Calculated properties

1. CrAl2, (001) film, about 12 Å thick, with Ga for the outermost Al: DFT-r2SCAN (remark: doubtful) work function Φ 4.5 eV
2. BaAuAgGe2(100) [I-4m2, no. 119], 6.9 Å film: DFT-r2SCAN work function Φ 3.7 eV